Calculated properties

orthorhombic In2BiSbS6 [#31], +1.5% biaxial strain in the (100) plane, other dimensions held
functional: hybrid DFT (HSE06)
lowest optical phonon at the zone centre (negative if imaginary): 18.31 cm⁻¹

tetragonal B3N2P [#119], at 6 GPa
functional: GFN1-xTB (tight binding)
lowest optical phonon at the zone centre (negative if imaginary): 328.5 cm⁻¹

trigonal yttrium sulfide (Y2S3) [#164]
functional: DFT-PBEsol
lowest optical phonon at the zone centre (negative if imaginary): 91.05 cm⁻¹

YSi2 [P6/mmm]
functional: hybrid DFT (HSE06)
lowest optical phonon at the zone centre (negative if imaginary): 133.5 cm⁻¹

PbGe9Si2 [P3m1]
functional: DFT (r2SCAN)
lowest optical phonon at the zone centre (negative if imaginary): 28.43 cm⁻¹

orthorhombic Cd6S5Se [#21]
functional: DFT (r2SCAN)
lowest optical phonon at the zone centre (negative if imaginary): 46.43 cm⁻¹
mean lattice thermal conductivity at 300 K: 9.250 W/(m K)
mean lattice thermal conductivity at 300 K with a single isotope of each element: 9.527 W/(m K)

tetragonal ordered HgS0.5Se0.5 [#122]
functional: DFT-PBEsol
lowest optical phonon at the zone centre (negative if imaginary): 20.18 cm⁻¹
mean lattice thermal conductivity at 300 K: 1.034 W/(m K)
lattice thermal conductivity across the c axis at 300 K: 1.028 W/(m K)
lattice thermal conductivity along the c axis at 300 K: 1.046 W/(m K)
mean lattice thermal conductivity at 300 K with a single isotope of each element: 1.037 W/(m K)

CsRb3S2 [P-4m2]
functional: DFT-PBEsol
lowest optical phonon at the zone centre (negative if imaginary): 43.67 cm⁻¹
mean electronic relative permittivity: 3.367
long-wavelength refractive index (mean over directions): 1.835